## tetragonal S1 Se2 Te1 Zn4 (I-42m), (100) face, slab thickness = 14.2 Å
r2SCAN+rVV10 results
electron affinity: 3.83 eV

## 4H-zinc(II) sulfide (P6_3mc), Al_Zn center (site 2 of 2), 1-in-16 doping, with +1.6% equibiaxial strain parallel to (0001)
MACE-MPA-0 (machine-learned potential) results
ΔE_sub: -0.40 eV

## orthorhombic O4 Sn3 Zn1 (Pmm2)
LDA results
remark: without LO-TO splitting
highest Γ-point phonon frequency: 562 cm-1

## hexagonal Ag1 La3 S7 Si1 (P6_3), Ar_i[0] center, 24-atom supercell, referenced to the pure elements
vdW-DF-cx results
remark: doubtful: it includes the strain energy of another functional's geometry
formation energy: 2.63 eV